Calculated properties

1. Sr-Pt compound Sr3Pt (P312), Au dopant on a Pt site (AuPt), 1 in 6: optB88-vdW electronic density of states near the Fermi level (within about 0.4 eV) 0.509 states/eV per atom
2. β-OsP4 (001) surface, 4.7 Å film: HSE06 (remark: doubtful: it includes the strain energy of another functional's geometry) surface energy γ 1.82 J/m2